Simulation summary

| Formula | Space group | System | measured | Theory | ħω_p (Drude) [eV] |
|---|---|---|---|---|---|
| Ba2SnBi2 | Immm | - | - | r²SCAN+rVV10, from the optical spectrum | 3.17 |
| Ru2Si | Pnma | - | - | r²SCAN, from the optical spectrum | 3.61 |
| HfMoAl | Amm2 | - | - | r²SCAN, from the optical spectrum | 2.45 |
| Ca3Ag2Ge | P-3m1 | - | - | r²SCAN, from the optical spectrum | 3.32 |
| B1 yttrium antimonide | - | - | - | r²SCAN, from the optical spectrum | 2.12 |
| La2Zn3Al6 | P-62m | - | - | r²SCAN, from the optical spectrum | 3.43 |
| Ti10HgPbSb4 | I422 | - | - | r²SCAN, from the optical spectrum | 1.96 |
| GaTa4Te4Se4 | F-43m | - | - | r²SCAN+rVV10, from the optical spectrum | 0.62 |
| HgBiAs | P3m1 | - | - | r²SCAN+rVV10, from the optical spectrum | 4.72 |
| Ti6SnSb | Pm-3 | - | - | r²SCAN, from the optical spectrum | 2.75 |
| Sc4SiS2 | Cmcm | - | - | r²SCAN, from the optical spectrum | 2.40 |
| fluorite-type cobalt disilicide | - | - | plasma energy = 5.8 eV (optical) | r²SCAN, from the optical spectrum | 6.55 |
| Ta6W5Fe | Immm | - | - | r²SCAN, from the optical spectrum | 5.15 |
| inverse perovskite Er3InN | - | - | - | r²SCAN, from the optical spectrum | 3.33 |
| MnFe4SiB2 | I4/mcm | - | - | r²SCAN, from the optical spectrum | 3.56 |
| La2Cu2In | P4/mbm | - | - | r²SCAN, from the optical spectrum | 3.37 |
| Pr3NiSn7 | Amm2 | - | - | r²SCAN, from the optical spectrum | 3.31 |
| HfSiSe (hafnium silicon selenide) | P4/nmm | - | - | r²SCAN, from the optical spectrum | 3.52 |
| SrNdPt4 | F-43m | - | - | r²SCAN, from the optical spectrum | 4.54 |
| HgSnSe | Cmme | - | - | r²SCAN+rVV10, from the optical spectrum | 3.43 |
| L10 MnGa | - | wavelength: 633, thickness: 10 | - | r²SCAN, from the optical spectrum | 6.03 |
| Sr2PtGa | R3m | - | - | r²SCAN, from the optical spectrum | 4.21 |
| TiTa2Nb2 | R-3m | - | - | r²SCAN, from the optical spectrum | 5.59 |
| Y10Sn3Te3 | P-62m | - | - | r²SCAN, from the optical spectrum | 2.18 |